DFT results

formula & space group & method & remark & top optical phonon [cm-1] \\
\hline
La2OSe2 & Cmc21 & DFT-PBEsol & without LO-TO splitting & 352 \\